We ran DFT (r2SCAN) on an excess nitrogen atom in a-Ti37Al27C36 (in one cell, at the most stable site, with nearby atoms Al 1.93, Ti 2.08, Ti 2.10, Ti 2.17, Ti 2.24, Ti 2.25 Å away, without zero-point energy) (remark: not checked against measurements; a learned potential made the glass) and found that its solution energy at the most stable site (per atom, from N2 gas) is -2.62 eV.
When an excess nitrogen atom in a-W2N (single structural model, most stable position, neighboring tungsten atoms at 2.02, 2.08, 2.09 and 2.09 Å, no zero-point correction) is calculated with RPBE on rescaled r2SCAN geometries (remark: not checked against measurements; the glass itself settled at a site, which makes this unsure; a learned potential made the glass), the solution energy at the most stable site (per atom, from N2 gas) is -0.89 eV.
We ran PBEsol on rescaled r2SCAN geometries on an excess oxygen atom in a-Ti42Si8N50 (in one cell, at the most stable site, with nearby atoms Si 1.66, Ti 1.91, Ti 2.32 Å away, without zero-point energy) (remark: not checked against measurements; a learned potential made the glass) and found that its solution energy at the most stable site (per atom, from triplet O2 gas) is -4.23 eV.
When an extra H atom in amorphous Ta2N (mean over cells, without zero-point energy) is calculated with RPBE on rescaled r2SCAN geometries (remark: not checked against measurements; a learned potential made the glass), the solution energy at the most stable site (per atom, from H2 gas) is -0.40 eV.
We ran RPBE on rescaled r2SCAN geometries on an excess chlorine atom in a-TaN (in one cell, at the most stable site, with nearby atoms Ta 2.37, Ta 2.46, Ta 2.55, N 2.64, N 2.68 Å away, without zero-point energy) (remark: not checked against measurements; the glass itself settled at a site, which makes this unsure; a most stable site has a host atom moved to another place, and a lower one may have been missed; a learned potential made the glass) and found that its solution energy at the most stable site (per atom, from Cl2 gas) is 0.10 eV.
We ran PBEsol on rescaled r2SCAN geometries on an extra C atom in amorphous Ti42Si8N50 (in one cell, at the most stable site, with nearby atoms Si 1.89, Si 1.91, Si 1.93, Si 1.94 Å away, without zero-point energy) (remark: not checked against measurements; a site's energy may be too low, if the glass itself settled; a learned potential made the glass) and found that its solution energy at the most stable site (per atom, from diamond) is -0.27 eV.
When an excess oxygen atom in a-Ta75Si25 (in one cell, at the most stable site, with nearby atoms Ta 2.13, Ta 2.17, Ta 2.19, Ta 2.21, Ta 2.22, Ta 2.47 Å away, without zero-point energy) is calculated with DFT (r2SCAN) (remark: not checked against measurements; a learned potential made the glass), the solution energy at the most stable site (per atom, from triplet O2 gas) is -4.13 eV.
When an excess fluorine atom in a-W2N (not ZPE-corrected, mean across cells) is calculated with PBEsol on rescaled r2SCAN geometries (remark: not checked against measurements; the glass itself settled at a site, which makes this unsure; a most stable site has a host atom moved to another place, and a lower one may have been missed; a cell of the glass isn't fully settled; a learned potential made the glass), the solution energy at the most stable site (per atom, from F2 gas) is -2.80 eV.